First-principles data

- Re3VS4Te4 (R3m): MACE-MPA-0 (machine-learned potential) lowest zone-center optical phonon frequency (negative if imaginary) 69.39 cm^-1
- Zr4Mo3 (I4/mmm): PET-OMat-S (machine-learned potential) lowest zone-center optical phonon frequency (negative if imaginary) 17.35 cm^-1
- Pt2RhAl3 (P4/mmm): PET-OMAD-S (machine-learned potential) lowest zone-center optical phonon frequency (negative if imaginary) 56.27 cm^-1
- Cd2HgS2Se (Imm2): DFT-PBEsol lowest zone-center optical phonon frequency (negative if imaginary) 28.91 cm^-1
- CsGeBiI6 (P312): PET-OMAD-S (machine-learned potential) lowest zone-center optical phonon frequency (negative if imaginary) 12.97 cm^-1
- C10H24N2NiO6 (C2), at 1 GPa: rVV10 lowest zone-center optical phonon frequency (negative if imaginary) -27.68 cm^-1
- YRh2B2C (I4/mmm), at 20 GPa: DFT-PBEsol lowest zone-center optical phonon frequency (negative if imaginary) 120.2 cm^-1
- In3Ga3PAs5 (R3): MACE-MPA-0 (machine-learned potential) lowest zone-center optical phonon frequency (negative if imaginary) 53.85 cm^-1
- HfFe4Ag (F-43m): PET-OMat-S (machine-learned potential) lowest zone-center optical phonon frequency (negative if imaginary) 138.9 cm^-1
- Ti3HfO (Pm-3m): SevenNet-0 (machine-learned potential) lowest zone-center optical phonon frequency (negative if imaginary) 95.03 cm^-1
- Ag4Ni5 (I4/mmm): MACE-MPA-0 (machine-learned potential) lowest zone-center optical phonon frequency (negative if imaginary) 49.95 cm^-1
- SnGe8C (R3m): MACE-MPA-0 (machine-learned potential) lowest zone-center optical phonon frequency (negative if imaginary) 38.58 cm^-1